{"compound": "an adatom of Cl on free-standing monolayer SnO", "method": "dielectric-dependent range-separated hybrid r2SCAN", "stable charge state at midgap Fermi level [e]": -1, "most positive stable charge state [e]": 1, "minimum stable charge state [e]": -1}
{"compound": "amorphous oxide of In and Ga in the atomic ratio 1:1", "system": "O atom (neighbours In at 2.22 Å (which has 5 O), In at 2.24 Å (5 O), Ga at 2.24 Å (5 O), In at 2.30 Å (5 O); 2.42 Å from the defect) at an O vacancy (charge +2; the missing O was bonded to 2 In and 1 Ga; nearest metals In at 1.9 Å, In at 2.3 Å, Ga at 2.6 Å, Ga at 3.1 Å and In at 3.2 Å), 1 eV broadening, energy scale calibrated to ZnO's measured peak", "method": "r2SCAN with half a core hole", "remark": "such values missed their lab check; a learned potential made the glass", "oxygen K-edge XAS onset (0.25 Mb cross-section threshold) [eV]": 531.04, "center of gravity of the O K-edge absorption from 528 to 548 eV [eV]": 537.87, "location of the 1st of 2 maxima in the O K-edge absorption cross-section [eV]": 532.5, "O K-edge absorption peak energy (2nd of 2 peaks) [eV]": 535.6}
{"compound": "low-cristobalite SiO2(101) (single-silanol coverage: 4.9 nm⁻²)", "system": "band of the Si-O stretch of OH bonded to Si (mixed with the motion of the slab's own bonds; the lower in wavenumber of 2 such; one mode per cell) at the reacting site after the step O-H* + SiH3(NiPr2) → O-SiH3* + HNiPr2, 1.6 nm² cell", "method": "rev-vdW-DF2", "remark": "not checked against measurements; another conformer than in r2SCAN+rVV10; the product may have lower forms", "surface-normal component of the infrared intensity per cell [km/mol]": 20}
{"compound": "CuAu-I ordered As2GaIn", "system": "(H_i + Vac_In) complex, In and Ga in alternate (001) planes (the real alloy is mostly random), charge -2, Cs symmetry, local vibrational mode: the highest of 3, mainly a stretch of As-H", "method": "r2SCAN", "mode kinetic energy fraction on the defect H": 0.99, "vibration angle of the defect's H atom with respect to the c-axis [degrees]": 57}